r2SCAN meta-GGA predicts that LiTa<sub>3</sub>N<sub>4</sub> [P-3m1] has a bulk modulus of 207 GPa.